DFT results

## cubic NpPd3
r²SCAN results
calculated density: 13.15 g cm⁻³
energy relative to competing phases: 9 meV atom⁻¹
cohesive energy E_c: 4.89 eV atom⁻¹
DOS at E_F: 0.41 per eV per atom

## PbSc8Si7O28 (space group Cm), no spin
r2SCAN0 results
calculated density: 3.89 g cm⁻³

## CSbTi3 (space group Cmcm, No. 63)
r²SCAN results
calculated density: 6.02 g cm⁻³
energy relative to competing phases: -27 meV atom⁻¹
cohesive energy E_c: 5.60 eV atom⁻¹
DOS at E_F: 0.56 per eV per atom

## As6Pt4Sr (space group C2/c, No. 15)
r²SCAN results
calculated density: 10.04 g cm⁻³
energy relative to competing phases: -36 meV atom⁻¹
cohesive energy E_c: 4.55 eV atom⁻¹

## Ag2Te3Zr (space group C2/m, No. 12)
r2SCAN+rVV10 results
calculated density: 6.87 g cm⁻³
energy relative to competing phases: 7 meV atom⁻¹
cohesive energy E_c: 3.87 eV atom⁻¹

## AgBr6U (space group C2, No. 5)
r2SCAN+rVV10 results
calculated density: 5.45 g cm⁻³
energy relative to competing phases: -26 meV atom⁻¹
cohesive energy E_c: 3.44 eV atom⁻¹

## Ge2Lu2O7 (space group C2/m, No. 12)
r²SCAN results
calculated density: 6.69 g cm⁻³
energy relative to competing phases: 37 meV atom⁻¹
cohesive energy E_c: 6.06 eV atom⁻¹

## Ca5O12SSi2 (space group Pnma, No. 62)
r²SCAN results
calculated density: 2.99 g cm⁻³
energy relative to competing phases: 2 meV atom⁻¹
cohesive energy E_c: 5.88 eV atom⁻¹
experiment: density = 2.97 g/cm³ (ternesite, orthorhombic, calculated from lattice parameters, X-ray)